Computed values

Be3 O4 Zn1(010) (Amm2, orthorhombic), 17.0 Å film
functional: PBE+D3(BJ)
E_vac − E_VBM: 6.54 eV

InAlO3 (C2/m), (001) surface, 5.9 Å film
functional: DFT (PBE)
E_vac − E_VBM: 6.45 eV

wurtzite AlP(10-10) (P6_3mc, hexagonal), 10.0 Å film
functional: HSE06@PBE
E_vac − E_VBM: 6.19 eV

monoclinic InSe (C2/m), sheet, 2 layers
functional: HSE06@PBE
E_vac − E_VBM: 5.84 eV

SnSi (Pmma), (100) surface, 10.5 Å film, hydrogen-capped
functional: TPSS
E_vac − E_VBM: 4.56 eV

LaCuOS (P4/nmm), (100) surface, 6.0 Å film
functional: PBE+D3(BJ)
E_vac − E_VBM: 3.62 eV

BiSbTe3, sheet
functional: HSE06@PBE
remark: doubtful
E_vac − E_VBM: 5.23 eV

ordered Al0.5Ga0.5As(100) (P-4m2, tetragonal), 10.2 Å film
functional: DFT-LDA
E_vac − E_VBM: 5.21 eV

O2 Si1(110) (I-4, tetragonal), 6.3 Å film
functional: DFT (PBE)
E_vac − E_VBM: 8.13 eV
observed: O2 Si1 (amorphous): ionisation energy 9.4 eV

Mo4Se3STe4, sheet
functional: DFT-LDA
remark: doubtful
E_vac − E_VBM: 5.90 eV

ordered W0.5Mo0.5S2 (Cm, monoclinic), freestanding sheet, 2 layers
functional: HSE06@PBE
remark: doubtful
E_vac − E_VBM: 5.61 eV

CdI2-type GeI2 (P-3m1), sheet, 3 layers
functional: HSE06@PBE
E_vac − E_VBM: 6.13 eV

ordered CuGa0.5Al0.5O2(11-20) (P-3m1, trigonal), 5.8 Å film
functional: DFT (PBE)
E_vac − E_VBM: 4.69 eV

rock-salt BaTe(110) (Fm-3m, cubic), 7.4 Å film
functional: DFT (PBEsol)
E_vac − E_VBM: 3.61 eV
observed: BaTe (cubic, Fm-3m): ionisation energy 4.8 eV (298 K, photoelectric threshold)

α-Ga2O3(0001), 4.5 Å film
functional: RPBE+D3
E_vac − E_VBM: 6.10 eV

N5 Sc4 Y1(110) (I4/m, tetragonal), 20.4 Å film
functional: LAK
E_vac − E_VBM: 4.19 eV